[ωB97M-V/SMD//B3LYP-D4] wet-etch step in which F⁻, with NH4⁺ present, breaks the Si-Si bond of SiHF-Si on an edge of a ten-atom silicon cluster terminated by H (cluster model of the (100) Si face), in aqueous solution, reactants plus 3 explicit H2O, preformed etchant complex conc. 1 M, associative mechanism (remark: this method missed its lab check; no saddle was found, so a constrained structure stands in for it): electronic energy of the first transition state (Si-F bond formation) relative to the separated reactants = -31.7 kJ mol⁻¹, ΔE‡_elec (separated reactants → TS2, Si–Si bond rupture) = -10.4 kJ mol⁻¹
[ωB97M-V/SMD//B3LYP-D4] acid hydrolysis of the Si–O bond in the SiO2 cluster model SiF3-OSiH3 by aqueous H3O⁺, with 2 extra explicit water molecules and 1 M etchant, via an associative route (remark: this method missed its lab check; the vibrations don't confirm a saddle; probably too high, as the hydronium must stay beside the bond): electronic energy of the first transition state (Si-O bond formation) relative to the separated reactants = -0.9 kJ mol⁻¹
[ωB97M-V/SMD//B3LYP-D4] HF attack on a Ga(OH)2(H2O)-NHGa(OH)2(H2O) cluster representing GaN with Ga–N bond rupture in aqueous medium, plus 3 explicit H2O, etchant conc. 1 M, route beginning with attachment of the incoming group to the metal (remark: this method missed its lab check; includes the metal's uptake of water; the metal may hold too few waters; forms with a further bridge, which can be much lower, were left out): electronic energy of the first transition state (Ga-F bond formation) relative to the separated reactants = -80.0 kJ mol⁻¹
[ωB97M-V/SMD//B3LYP-D4] hydrolytic cleavage of the germanium–oxygen bond of the GeO model compound Ge(OH)-OGeOH by H2O in an aqueous medium, 3 additional explicit water molecules, pure water, associative mechanism (remark: this method missed its lab check; no saddle was found, so a constrained structure stands in for it): electronic energy of the first transition state (Ge-O bond formation) relative to the separated reactants = -27.3 kJ mol⁻¹